DFT results

Compound  Space group  System  Functional  Remark  Conduction-band effective mass [m_0]
Ge<sub>2</sub>SSe  P2<sub>1</sub>/c  -  rev-vdW-DF2  -  0.26
Cl<sub>6</sub>CsLiTe  P312  -  GGA-PBEsol  -  1.65
MoReSe<sub>6</sub>Ta  Cm  -  BEEF-vdW  -  1.12
C<sub>6</sub>FeN<sub>6</sub>Sn<sub>2</sub>  P-3  freestanding sheet, 2 layers  HSE12s+SOC  -  2.02
Ga<sub>2</sub>MgS<sub>2</sub>Se<sub>2</sub>  P1  -  GGA-PBEsol  -  0.21
Cu<sub>2</sub>S<sub>2</sub>SeSn  Cmc2<sub>1</sub>  -  HSE06  -  0.10
InN<sub>3</sub>ScY  Pmmn  -  HISS  -  0.41
Al5As3Sb2  R3m  -  GGA-PBEsol  -  0.10
NaHF2  Pnnm  -  GGA-PBEsol  -  0.59
Be2Sn2PAs3  C2  -  LDA  -  0.30
AsBrClPSr<sub>4</sub>  P2/m  -  GGA-PBEsol  doubtful  0.42
Cl<sub>6</sub>CsV  F-43m  -  r²SCAN  doubtful  2.81